According to RPBE//rev-vdW-DF2, the reaction 3 TaSi2(s) + TaH3Cp2(g) → 6 SiC(s) + 4 TaC(s) + 13/2 H2(g) (remark: this method missed its lab check, putting depositions too far uphill) has an electronic energy of reaction of -2.14 eV, a free energy change of the reaction at 200 °C, 1 bar of each gas of -6.11 eV, a free energy change of the reaction at 300 °C, 1 bar of each gas of -6.68 eV and a free energy change of the reaction at 400 °C, 1 bar of each gas of -7.26 eV. According to rev-vdW-DF2, the reaction ZrBr4(g) + 4 SiH2I2(g) → ZrSi2(s) + 2 SiBr2(g) + 4 H2(g) + 8 I(g) (remark: this method missed its lab check, putting depositions too far uphill) has an electronic energy of reaction of 17.01 eV, a free energy change of the reaction at 200 °C, 1 bar of each gas of 12.36 eV, a free energy change of the reaction at 300 °C, 1 bar of each gas of 11.42 eV and a free energy change of the reaction at 400 °C, 1 bar of each gas of 10.48 eV. At the optB88-vdW//rev-vdW-DF2 level, the reaction Pt(CH3)2(cod)(g) + 11 H2(g) → Pt(s) + 10 CH4(g) (cod: 1,5-cyclooctadiene) (remark: this method missed its lab check, putting depositions too far uphill) shows an electronic energy of reaction of -9.87 eV, a free energy change of the reaction at 200 °C, 1 bar of each gas of -7.94 eV, a free energy change of the reaction at 300 °C, 1 bar of each gas of -7.85 eV and a free energy change of the reaction at 400 °C, 1 bar of each gas of -7.72 eV. According to RPBE//rev-vdW-DF2, the reaction 1/4 [CuCl]4(g) + SiH(CH3)3(g) → Cu(s) + SiCl(CH3)3(g) + 1/2 H2(g) (remark: this method missed its lab check, putting depositions too far uphill) has an electronic energy of reaction of -0.82 eV, a free energy change of the reaction at 200 °C, 1 bar of each gas of -0.86 eV, a free energy change of the reaction at 300 °C, 1 bar of each gas of -0.87 eV and a free energy change of the reaction at 400 °C, 1 bar of each gas of -0.88 eV.